Q: What does r²SCAN give for AuPd5 [Cmmm, no. 65]?
A: The shear modulus is 47.0 GPa, the Young modulus is 129 GPa, the lateral contraction ratio ν is 0.38, the density ρ is 13.1 g/cm^3, the bulk modulus is 177 GPa and the AU is 1.3.

Task: estimate the r²SCAN result for Al2IrSr [R-3m, no. 166].
Answer: real part of the dielectric function at 633 nm -5.2 and Im(ε) at 633 nm 11

Task: estimate the r²SCAN+rVV10 result for Tl2AsHS4 [P1, no. 1].
Answer: 1s-projected electron count per H site in the occupied bands 0.5, H 1s-band center vs. VBM (occupied states) -5.85 eV, 3p-projected electron count per S site in the occupied bands 4.5 and S 3p-band center vs. VBM (occupied states) -2.45 eV

Task: estimate the r²SCAN result for CuGdSrSe2S [Cmcm, no. 63].
Answer: electron m* (∥ a) 0.34 m_e, b-axis electron effective mass 0.80 m_e and effective mass of electrons along the crystallographic c axis 1.6 m_e

Q: What does r²SCAN give for PdCeSb2 [P4/nmm, no. 129]?
A: The 5s-projected electron count per Sb site in the occupied bands is 1.6, the DOS-weighted average of E − EF over occupied Sb 5s states is -9.38 eV, the 5p-projected electron count per Sb site in the occupied bands is 3.4 and the DOS-weighted average of E − EF over occupied Sb 5p states is -2.80 eV.

Task: estimate the r²SCAN with spin–orbit coupling result for MgBi2S4 [Fd-3m, no. 227].
Answer: hole-band spin splitting 0.00 meV, spin-splitting coefficient αVB 0.00 eV Å, spin splitting of the conduction band 0.00 meV and conduction band spin splitting parameter αc 0.00 eV Å

Q: What does r²SCAN give for Zn4P6N12Se [I-43m, no. 217]?
A: The dNN(P–N) is 1.63 Å, the dNN(Zn–N) is 2.02 Å and the dNN(Zn–Se) is 2.45 Å.

Task: estimate the r²SCAN result for InPt2Sc2 [Immm, no. 71].
Answer: mean Bader basin volume V_Bader of Sc 11.3 Å³, mean Bader basin volume V_Bader of Pt 26.6 Å³ and mean Bader basin volume V_Bader of In 20.9 Å³

Q: What does r²SCAN give for Pt5Ge2 [C2/c, no. 15]?
A: The g(EF) is 0.47 per eV per atom.

Q: What does r²SCAN give for BiNi2Ho5 [I4/mcm, no. 140]?
A: The hyperbolic window width is 0.00 eV and the interband ε2 averaged over 800–2500 nm is 36.

Task: estimate the HSE result for AlLa2P3 [C2/c, no. 15].
Answer: calculated minimum direct band gap 1.31 eV and calculated band gap with SOC 1.06 eV

Task: estimate the r²SCAN result for AgLiK2F6 [Fm-3m, no. 225].
Answer: electron effective mass m* 5.30 m_e

Task: estimate the r²SCAN result for CaPd2Sb2 [I4/mmm].
Answer: Pd quadrupolar coupling magnitude 14.9 MHz, maximum palladium nuclear quadrupole resonance (NQR) frequency 4.46 MHz, Vzz(Sb) 16.7 ×10²¹ V/m², (Vxx − Vyy)/Vzz at the Sb site 0.00, Sb quadrupolar coupling magnitude 220 MHz and maximum antimony nuclear quadrupole resonance (NQR) frequency 66.0 MHz

Q: What does r²SCAN give for NpPdLi2O6 [R3, no. 146]?
A: The electron eff. mass (ab plane) is 2.4 m_e and the effective mass of electrons along the crystallographic c axis is 1.1 m_e.

Q: What does r²SCAN+U give for NpPaMnO6 [P21/c, no. 14]?
A: The Vzz(Mn) is -2.34 ×10²¹ V/m², the (Vxx − Vyy)/Vzz at the Mn site is 0.41, the Mn quadrupolar coupling magnitude is 18.6 MHz and the maximum manganese nuclear quadrupole resonance (NQR) frequency is 5.43 MHz.

Q: What does r²SCAN give for Al12Ni6Sr [R-3m, no. 166]?
A: The average Bader charge of Sr is 1.35 e, the average Bader charge of Ni is -3.07 e and the average Bader charge of Al is 1.42 e.

Q: What does r²SCAN give for GaCuNb [I4/mmm, no. 139]?
A: The wavelength of the reflectance dip is 510 nm and the dip reflectance is 47 %.

Q: What does r²SCAN give for Cu3Pd3Sc2 [Pmmm, no. 47]?
A: The free-carrier plasma frequency is 3.81 eV, the rms band velocity at the Fermi level is 3.85 ×10⁵ m/s, the resistivity–mean free path product (ρλ) is 15.4 ×10⁻¹⁶ Ω m², the ωp,min is 3.10 eV, the highest plasma frequency ωp in any direction is 4.26 eV and the best-axis ρλ is 12.3 ×10⁻¹⁶ Ω m².

Q: What does r²SCAN give for SnNi2Sr [Pmma, no. 51]?
A: The Sr 4d partial density of states at the Fermi level per eV per Sr atom is 0.34, the Ni 3d partial density of states at the Fermi level per eV per Ni atom is 0.87, the Sn 5s partial density of states at the Fermi level per eV per Sn atom is 0.047 and the Sn 5p partial density of states at the Fermi level per eV per Sn atom is 0.70.

Task: estimate the HSE result for RbCr2F7 [P2/m].
Answer: maximum absolute local magnetic moment on Cr (atomic-sphere integration) 2.35 μB

Task: estimate the r²SCAN result for Ru4VZr5 [P4/mmm, no. 123].
Answer: 4d-projected electron count per Zr site in the occupied bands 2.9, DOS-weighted average of E − EF over occupied Zr 4d states -2.73 eV, 3d-projected electron count per V site in the occupied bands 3.8, DOS-weighted average of E − EF over occupied V 3d states -1.79 eV, 4d-projected electron count per Ru site in the occupied bands 7.4 and DOS-weighted average of E − EF over occupied Ru 4d states -2.81 eV

Q: What does r²SCAN give for Y2MgPt4Al3 [P-4m2]?
A: The optical reflectivity R at 450 nm is 34 %, the optical reflectivity R at 550 nm is 57 %, the optical reflectivity R at 633 nm is 62 % and the optical reflectivity R at 650 nm is 63 %.

Q: What does r²SCAN give for MnMg2SrH8 [P-3m1, no. 164]?
A: The mean Mn spin magnetic moment including the spin polarization it induces is 1 μB.

Q: What does r²SCAN+rVV10 give for RbCuPu2Se4 [Cmcm]?
A: The E_above_hull is 0.0 meV atom⁻¹, the atomization energy per atom is 4.47 eV atom⁻¹, the density ρ is 7.29 g/cm^3 and the formation enthalpy with spin-orbit coupling is -1.550 eV atom⁻¹.